Calculated properties

dissociative electron ionisation of an isolated AlCl3(AsH3) molecule into AlCl3⁺, neutral AsH3 and 2 outgoing electrons was studied in CCSD(T)//ωB97X-D3(BJ) (remark: not checked against measurements), where its thermochemical threshold energy at 0 K equals 12.14 eV.
Within optB88-vdW//rev-vdW-DF2, the reaction CH3* → CH2* + H* on Al-terminated θ-CuAl2(001) precovered with 8.2 CH3 per nm² (supercell area of 1.46 nm²) (remark: the same calculation in rev-vdW-DF2 missed its lab check on clean surfaces' barriers; the surface itself rearranges; the layer rearranges into a higher form than its reference, and a lower one may exist) is found to have an activation barrier from the adsorbed reactant of 1.74 eV, a reverse activation barrier from the separately adsorbed products of 1.73 eV and an energy of the transition state less that on the clean surface, both relative to the gas of 1.23 eV.
Within rev-vdW-DF2, atomic O adsorbed on Rh(111) precovered with 9.9 CO per nm² (1.01 nm² cell) (remark: this method missed its lab check on clean surfaces) is found to have a formation energy (against H2O(g) and H2(g)) of 0.81 eV and a change in adsorption energy from the clean surface (positive if weaker) of 0.60 eV.
An interstitial silver atom in monoclinic HfO2 (charge +3, atom: O with 1 Ag at 1.97 Å and 3 Hf at 2.16 to 2.25 Å, 2.0 Å from the defect) was studied in r2SCAN ΔSCF (remark: such values missed their lab check), where its core-level O 1s binding-energy shift (relative to the same site in the perfect crystal) equals 1.49 eV, its core-level O 1s binding-energy shift (relative to the mean over O's sites in the perfect crystal) equals 1.25 eV, its initial-state part of the O 1s shift (relative to the same site in the perfect crystal) equals 2.10 eV and its final-state (screening) part of the O 1s shift (relative to the same site in the perfect crystal) equals -0.61 eV.
perovskite SrTiO3 with 4 Ba for Sr in 8 formula units (one quasi-random cell, (001) film at -2% biaxial strain, space group P42mc, pseudocubic axes a ≤ b) was studied in DFT (PBEsol) (remark: not checked against measurements; for one orientation of the dopants; the cell is polar, so this may be a frozen ferroelectric's response; omits the quantum motion that keeps real SrTiO3 non-polar; includes local shifts around the defects), where its ionic polarization from formal charges equals 27.3 μC/cm².
Mercury incorporated on the aluminum sublattice in α-Al2O3 in R-3c (lowest-energy configuration for each charge state) was studied in DD-r2SCAN (remark: the supercell may bias an open shell's anisotropy; not checked against measurements), where its lowest principal value of the elastic dipole (positive if it expands the crystal) (charge +1, Fermi level at the valence band top) equals 17.8 eV, its middle principal value of the elastic dipole (positive if it expands the crystal) (charge +1, Fermi level at the valence band top) equals 17.8 eV and its highest principal value of the elastic dipole (positive if it expands the crystal) (charge +1, Fermi level at the valence band top) equals 23.0 eV.
An In atom (bonded to 6 O at 2.11 to 2.31 Å) in amorphous ternary oxide containing indium and zinc in a mole ratio of 1 to 1 (defect-free, melt-quenched sample 3) was studied in r2SCAN meta-GGA (remark: such values missed their lab check, which had only other elements; a learned potential made the glass; the sign means little, as η is near 1), where its quadrupole coupling C_Q of ¹¹⁵In equals 166 MHz and its field-gradient asymmetry η equals 0.92.
The reaction SiMe3Cl → SiMe3* + Cl* (dissociative adsorption) on Si(100)-p(2×2) with tilted dimers and no adsorbates (1.18 nm² supercell) was studied in transition-state theory on r2SCAN+rVV10 (remark: this method missed its lab check on barriers), where its log10 of the rate constant of crossing the barrier in s⁻¹ (from the adsorbed state, 300 °C) equals 8.6 and its log10 of the rate constant of crossing the barrier in s⁻¹ (from the adsorbed state, 400 °C) equals 9.0.
Gd,Nb co-doped antipolar orthorhombic Pbca HfO2 with 12.5% Gd and 12.5% Nb on the cation sites (σ = 0, single SQS configuration, Hf24Gd4Nb4O64) was studied in HSE06 on r2SCAN+rVV10 geometries (remark: not checked against measurements; 4f levels left out), where its theoretical band gap (counting any defect levels) equals 4.4 eV.
Within PBE0-D3(BJ)//ωB97X-D3(BJ), gaseous SeO2F (name: fluorodioxoselenium) (remark: this method's mean absolute error is over its lab check's limit) is found to have an adiabatic electron affinity of 4.22 eV.
the surface reaction N(CH3)3_ads → CH3N(CH2)CH3_ads + H_ads on RhAl(110), Al/Rh termination was studied in RPBE//rev-vdW-DF2, where its activation barrier from the adsorbed reactant equals 0.99 eV and its energy of the transition state relative to the gas-phase reactant equals 0.87 eV.
A Si atom (in Cl2HSi; bonded to H and 2 Cl, and to O of the surface) of reacted SiHCl3 (split into Cl2HSi (on O) and Cl (on Ga)) on InGaZnO4 (amorphous, 6.9 surface OH per nm²) (areal coverage of 0.86 per square nanometer) was studied in r2SCAN ΔSCF on r2SCAN+rVV10 geometries (remark: not checked against measurements; one small patch, and a learned potential made the glass; the surface is metastable, as it has a lower form; other products may be lower), where its core-level Si 2p3/2 binding-energy shift (relative to Si bonded to H and 3 Cl in gaseous SiHCl3) equals -1.64 eV, its initial-state part of the Si 2p3/2 shift (relative to Si bonded to H and 3 Cl in gaseous SiHCl3) equals -0.64 eV and its final-state (screening) part of the Si 2p3/2 shift (relative to Si bonded to H and 3 Cl in gaseous SiHCl3) equals -1.00 eV.
the gas-phase dissociative ionization e⁻ + Mg(OH) → Mg⁺ + OH + 2 e⁻ was studied in CCSD(T)//ωB97X-D3(BJ) (remark: not checked against measurements), where its thermochemical threshold energy at 0 K equals 10.74 eV.
Within RPBE//r2SCAN+rVV10, the removal of one surface atom as MoF6(g) on F adsorbed on clean Mo(100), coverage 30.3 nm⁻² (0.79 nm² supercell) (remark: not checked against measurements; a rebuilt layer, which a real surface needn't reach; an upper bound; its electronic state is in doubt; r2SCAN+rVV10's magnetism here may be an artefact) is found to have a removal energy (at the easiest site found, with any ligands taken from the surface) of 0.89 eV.
Within r2SCAN meta-GGA, a Ga atom (neighbours O at 1.83, 1.87, 1.90 and 1.91 Å; nearest metal Ga at 2.91 Å; 1.85 Å from the defect) at an O vacancy (charge +1; the missing O was bonded to 3 Ga; nearest metals Ga at 1.7 Å, Ga at 1.9 Å, Ga at 2.1 Å, Ga at 2.8 Å and Zn at 3.1 Å) in amorphous ternary oxide containing gallium and zinc in a mole ratio of 5 to 1 (remark: not checked against measurements; a learned potential made the glass; this method's Ga and In couplings were 30 to 70% too small in two measured radicals; the isotropic part lacks core polarization; this form is never the stable one in HSE06) is found to have an isotropic ⁶⁹Ga hyperfine coupling of 221 MHz, a principal ⁶⁹Ga hyperfine value (smallest in size) of 200 MHz, a principal ⁶⁹Ga hyperfine value (middle in size) of 203 MHz and a principal ⁶⁹Ga hyperfine value (largest in size) of 260 MHz.
Within r2SCAN+rVV10, the reaction O-H* + HfI4 → O-HfI3* + HI at a full inhibitor layer of acetic acid (bound by AcOH + OH* → C2H3O2* + H2O; 3.4 per nm²), less one molecule per cell, on amorphous SiO2 with 4.1 OH per nm² (1.45 nm² cell) (remark: not checked against measurements; an unconfirmed saddle; one patch of a glass that a learned potential made; the slab has a lower form) is found to have a transition-state energy (relative to the separated reactants) of -0.79 eV, an activation barrier (from the adsorbed state) of 0.59 eV and a shift of the transition-state energy by the inhibitor (inhibited less uninhibited surface, each at its best site) of 0.01 eV.